Simulation summary

Compound & System & Functional & Remark & Shortest Si–N bond [angstrom] & Longest Si–N bond length [angstrom] & d(Si–N_ads) [angstrom] \\
\hline
beta-Si3N4 (0001) (clean surface) & surface Si atom (bonded to 3 N, and to N of the adsorbate; 0.3 Å below the adsorbate-free surface's top heavy atom; one of 3 alike) beside intact adsorbed W(NtBu)2(NMe2)2, surface coverage 0.67 nm⁻² & r²SCAN+rVV10 & the surface is metastable, as it has a lower form; partly dissociated, with a bond stretched by over 18% & 1.67 & 1.79 & 1.79 \\